At the r²SCAN level, As2Be2Ra (P-3m1, No. 164) shows a heat of formation of -0.6 eV/atom.

According to r²SCAN+rVV10, YCu2As2 (P-3m1) (no spin) has a heat of formation of -0.7 eV/atom.

At the r²SCAN level, CoPt3 (R-3m, No. 166) shows a heat of formation of -0.1 eV/atom.

According to r²SCAN, Ga5O12Sb3 (Ia-3d, No. 230) has a heat of formation of -1.7 eV/atom.